DFT results

Task: estimate the PBEsol result for InSc3O6 [Cm].
Answer: CBM effective mass 0.62 m0

Task: estimate the SCAN result for Ca2HfZrO6 [P4/mmm].
Answer: CBM effective mass 0.52 m0

Q: What does RPBE give for Cu2InAlO4 [P-3m1] (+1.6% (0001) biaxial strain)?
A: The CBM effective mass is 0.52 m0.

Task: estimate the PBEsol result for YLuSe2F2 [R-3m].
Answer: CBM effective mass 0.51 m0

Q: What does PBEsol give for AgTlGe2O6 [R-3]?
A: The CBM effective mass is 0.29 m0.

Q: What does r2SCAN give for Sn2ZrTiO6 [Fm-3m]?
A: The CBM effective mass is 0.26 m0.

Task: estimate the GLLB-SC result for Sr3ReH7 [P63/mmc] (+3% [0001] uniaxial strain).
Answer: CBM effective mass 0.97 m0

Task: estimate the PBEsol result for ordered Ge0.25Si0.75O2 [C2/m] ((001) in-plane biaxial strain of +1%, no out-of-plane cell relaxation).
Answer: CBM effective mass 0.42 m0

Task: estimate the LDA (VWN) result for GeBi2Sb2S7 [P3m1].
Answer: CBM effective mass 0.20 m0

Task: estimate the LDA result for WMoSSe3 [P3m1] (+2% [11-20] uniaxial strain).
Answer: CBM effective mass 0.72 m0

Task: estimate the r2SCAN+rVV10 result for PbZnSSe [P3m1].
Answer: CBM effective mass 0.32 m0

Q: What does PBE give for mercury(II) telluride (HgTe) [P3221] (+2% (0001) biaxial strain)?
A: The CBM effective mass is 0.50 m0.
In experiments on unstrained HgTe (F-43m), the electron mass is 0.029 m_e.

Task: estimate the PBEsol result for Al5GaN6 [P4/mmm] (in the unit cell of Al5InN6).
Answer: CBM effective mass 0.46 m0

Task: estimate the WC result for cubic perovskite sodium metatantalate (strained +4.5% in shear between [110] and [001]).
Answer: CBM effective mass 0.42 m0

Task: estimate the PBE result for a 2D sheet of cadmium difluoride (CdF2) (under an in-plane biaxial strain of +2%).
Answer: CBM effective mass 0.55 m0

Task: estimate the PBE result for ScInSi2O7 [C2] (strained +2.25% in shear between [010] and [001]).
Answer: CBM effective mass 0.54 m0

Task: estimate the revPBE result for a 2D sheet of SnPbSSe.
Answer: CBM effective mass 0.17 m0

Q: What does PBE give for ordered Hf0.25Ti0.75O2 [Immm] (+3.6% (001) biaxial strain) (remark: doubtful)?
A: The CBM effective mass is 1.15 m0.

Q: What does PBE give for Y2TaNbO8 [C2] (+1.2% (010) biaxial strain) (remark: doubtful)?
A: The CBM effective mass is 3.40 m0.

Task: estimate the r2SCAN result for Cs2Se3 [Cmc21].
Answer: CBM effective mass 0.53 m0

Q: What does PBEsol give for LiCuHBr [P3m1]?
A: The CBM effective mass is 0.33 m0.

Q: What does LDA give for ordered CdTe0.25S0.75 [P-43m] (ε = +2.4% along [111], all other strain components zero)?
A: The CBM effective mass is 0.06 m0.

Q: What does rev-vdW-DF2 give for ordered W0.5Mo0.5O3 [Pmc21] (+0.5% (001) biaxial strain)?
A: The CBM effective mass is 0.86 m0.

Q: What does PBE give for Cd3HgZn2S6 [P3m1]?
A: The CBM effective mass is 0.11 m0.